Simulation summary

Within DFT (r2SCAN), Hf₃Te (No. 223) is found to have a formation energy of -0.19 eV/atom.

Within r2SCAN+SOC, HgBe₃S₂Te₂ (No. 156) is found to have a formation energy of -0.54 eV/atom.